Sr3V5O12 (Ia-3d), transition: Curie by HSE06 fit to orders, Monte Carlo => Curie temperature from HSE06 energy mapping 66 K